Q: What does ωB97X-D3(BJ) give for gaseous TaF4(NiPr2) (name: (diisopropylamido)tetrafluorotantalum)?
A: The Ta partial atomic charge (Hirshfeld) is 0.88 e, the Hirshfeld partial charge on each fluorine atom is -0.24 e and the Hirshfeld charge of the NiPr₂ ligand is 0.09 e.